Computed values

aminated monoclinic HfO2(001), with 3.8 bridging NH2 and 3.8 bridging OH per nm², surface Hf atom (bonded to 5 O and N, and to O of the adsorbate; 1.3 Å below the adsorbate-free surface's top heavy atom) beside intact adsorbed RuO4, coverage 0.95 per nm²; HSE06 ΔSCF on r2SCAN+rVV10 geometries (remark: its lab check passed, but had no case like this; the surface is metastable, as it has a lower form; its calibration, in a metal, may not carry over; less sure for a transition metal in a compound); binding energy Eb of the hafnium 4f7/2 level with respect to the vacuum level of the surface without adsorbates (calibrated to one measured line) 20.62 eV